Calculated properties

Calculations on H diffusion along the Σ7 (21-30)[0001] symmetric tilt grain boundary in hcp Ru with PBEsol (remark: the same calculation in r2SCAN missed its lab check) yield a barrier to interstitial diffusion of H along [0001] of 0.20 eV and a barrier to interstitial diffusion of H along [4-510] of 1.07 eV.